DFT results

[r2SCAN shifted to the HSE06 gap] Cr4MnCoS8 (F-43m): zero-frequency electronic refractive index = 2.87, ε_∞ = 8.22, index of refraction n for 589 nm light = 3.44, direct absorption edge (α = 1 μm⁻¹) = 2.31 eV, calculated blueshift of the absorption onset from the bandgap = 0.34 eV, direct absorption edge (α = 10 μm⁻¹) = 2.40 eV